Computed values

VSnS4 (P3m1), -2.25% biaxial strain in the (0001) plane; LDA+U; largest spin moment on one atom 1.336 μB
ordered CoCl1.5Br1.5, 2D sheet; DFT-PBE (remark: doubtful); electron affinity 5.57 eV